HSE06 run on 2H-MoSe2 (P63/mmc) finished: calculated band-gap energy = 1.47 eV; vs measured: band gap = 1.1 eV (n-type)